[rev-vdW-DF2] the reaction cyclo[CH2CH2CHCHCH]* → CpH* + H* on Al/Ir-terminated IrAl(110): C-H distance in the transition state (breaking bond) = 1.48 Å, magnitude of the transition state's imaginary frequency (rigid slab) = 555 cm-1, net Bader charge on the adsorbate in the transition state = -0.11 e, zero-point correction to the forward barrier = -0.17 eV
[rev-vdW-DF2] the reaction cyclo[C(CHCH3)CHCHCHCH]* + O* → cyclo[C(CHCH2)CHCHCHCH]* + OH* on Ru(0001): C-H distance in the transition state (breaking bond) = 1.43 Å, H-O distance in the transition state (forming bond) = 1.30 Å, magnitude of the transition state's imaginary frequency (rigid slab) = 1481 cm-1, net Bader charge on the adsorbate in the transition state = -1.17 e, zero-point correction to the forward barrier = -0.16 eV
[rev-vdW-DF2] the reaction CH3CH* → CH3C* + H* on Mo(321): C-H distance in the transition state (breaking bond) = 1.37 Å, magnitude of the transition state's imaginary frequency (rigid slab) = 501 cm-1, net Bader charge on the adsorbate in the transition state = -0.96 e, zero-point correction to the forward barrier = -0.11 eV
[rev-vdW-DF2] surface step CHC* + O* → C2* + OH* on the (211) face of rhodium: C-H distance in the transition state (breaking bond) = 1.44 Å, H-O distance in the transition state (forming bond) = 1.28 Å, magnitude of the transition state's imaginary frequency (rigid slab) = 1695 cm-1, net Bader charge on the adsorbate in the transition state = -1.17 e, zero-point correction to the forward barrier = -0.15 eV
[rev-vdW-DF2] the reaction CH3CHO* → CH3CO* + H* on Ir(211): C-H distance in the transition state (breaking bond) = 1.18 Å, magnitude of the transition state's imaginary frequency (rigid slab) = 143 cm-1, net Bader charge on the adsorbate in the transition state = -0.29 e, zero-point correction to the forward barrier = -0.06 eV
[rev-vdW-DF2] the reaction CH3CH2CH2CH* → CH3CH2CH2C* + H* on W(110): C-H distance in the transition state (breaking bond) = 1.43 Å, magnitude of the transition state's imaginary frequency (rigid slab) = 684 cm-1, net Bader charge on the adsorbate in the transition state = -0.94 e, zero-point correction to the forward barrier = -0.06 eV